PBEsol ΔSCF on r2SCAN+rVV10 geometries run on bare MgO (100) substrate, surface Mg atom (bonded to 3 O, and to Cl of the adsorbate; 0.4 Å above the adsorbate-free surface's top heavy atom) beside the adsorbed product of the step TiCl4 → TiCl3* + Cl*, 0.71 nm⁻² coverage (remark: its lab check passed, but had no case like this; its calibration, in a metal, may not carry over; the product may have lower forms) finished: E_B(Mg 2p3/2) (adsorbate-free surface E_vac = 0, calibrated to one experimental line) = 53.51 eV